| compound | case | theory | remark | defect level (+1/0) above EV of a-ZrO2 [eV] |
|---|---|---|---|---|
| O interstitial near the amorphous ZrO2/amorphous Al2O3 interface | host a-ZrO2, depth from interface 2: 3.2 Å, bonded neighbors: 2 O at q = +2, 3 Zr at q = -2 | TASK | one site in one model; the glass itself may hold the carrier; the same calculation in HSE06 missed its lab check | 0.09 |